r²SCAN+rVV10 predicts that the reaction [C4H10O3Si]H* + Hf(NMe2)4 → [C4H10O3Si]Hf(NMe2)3* + HNMe2 (Hf(NMe2)4 = tetrakis(dimethylamido)hafnium) at a full inhibitor layer of butyltrihydroxysilane (bound by Si(nBu)(OH)3 + OH* → SiC4H11O3* + H2O; 4.2 per nm²), less one molecule per cell, on OH-terminated amorphous HfO<sub>2</sub> (6.7 OH nm⁻²) (supercell area of 1.19 nm²) (remark: one patch of a glass that a learned potential made; the reference layer relaxed to a lower form) has a Bader charge of the reacting O atom at the transition state of -1.52 e, a Bader charge of the reacting H atom at the transition state of 0.62 e, a Bader charge of the reacting Hf atom at the transition state of 2.44 e and a Bader charge of the reacting N atom at the transition state of -1.25 e.